Simulation summary

compound	symmetry	method	R(450 nm) [%]	R(550 nm) [%]	R(633 nm) [%]	R(650 nm) [%]
hexagonal calcium gallium antimonide (CaGa2Sb2)	P63/mmc	r2SCAN+rVV10	54	48	44	44
FeCo8	I4/mmm	DFT (r2SCAN)	55	63	65	65
tetragonal lanthanum palladium zinc silicide (La2Pd3ZnSi4)	P-4m2	DFT (r2SCAN)	45	48	47	46
YMgPt2Ga2	P-3m1	DFT (r2SCAN)	35	53	61	63
TiCo6Si6	P6/mmm	DFT (r2SCAN)	41	41	42	42
monoclinic magnesium iridium silicide (Mg3IrSi3)	C2/m	DFT (r2SCAN)	50	48	49	49
tetragonal BaPt3In4 intermetallic	P4/mmm	DFT (r2SCAN)	50	54	59	61
orthorhombic Ag2SbBr6	Pnnm	r2SCAN+rVV10	18	17	15	14
Y2ZrRu3	Cmmm	DFT (r2SCAN)	38	45	51	51
monoclinic rhodium zirconium telluride (RhZr2Te4)	C2/m	r2SCAN+rVV10	37	40	47	48
ThMgZn4	P6/mmm	DFT (r2SCAN)	60	61	60	60
Hf2CTe	R3m	DFT (r2SCAN)	38	41	45	45
monoclinic La6Sb3Se2S	C2/m	r2SCAN+rVV10	32	29	27	27
tetragonal MnFe2Co intermetallic	I4/mmm	DFT (r2SCAN)	62	58	58	58
La6Mg2ON	Fm-3m	r2SCAN+rVV10	56	63	65	64
Ca5Au6Zn	Immm	DFT (r2SCAN)	56	60	61	62
cubic Co4RhIr intermetallic	F-43m	DFT (r2SCAN)	49	57	67	67
tetragonal CoRh4Zn2Sn intermetallic	P4/mmm	DFT (r2SCAN)	56	56	56	56
BiPdF6	Fm-3m	DFT (r2SCAN)	16	10	5	4
rhombohedral Sc2IrZn16 intermetallic	R3m	DFT (r2SCAN)	54	55	56	56
tetragonal nickel copper gold nitride (Ni2CuAuN)	P4/mmm	DFT (r2SCAN)	34	52	47	46
CsRbAgCl4	Cmcm	r2SCAN+rVV10	10	4	10	16
La4RhIn12	Im-3m	DFT (r2SCAN)	62	65	65	65
W2PdPt3	Pmm2	DFT (r2SCAN)	58	55	56	57
NiTiS2	Pnma	DFT (r2SCAN)	43	43	46	46
monoclinic Sc6SiTe3S2	C2/m	DFT (r2SCAN)	31	35	39	40
monoclinic Pd8SbAs2	C2/m	DFT (r2SCAN)	45	54	59	60
tetragonal YFe2GeSi	I4mm	DFT (r2SCAN)	40	46	51	52
cubic YMgRhIr intermetallic	F-43m	DFT (r2SCAN)	48	55	63	64
orthorhombic BaPdAl2 intermetallic	Cmcm	DFT (r2SCAN)	37	44	48	50
YSn3	I4/mmm	DFT (r2SCAN)	70	71	73	73
hexagonal Sc2Zn3In3 intermetallic	P-6m2	DFT (r2SCAN)	52	59	63	63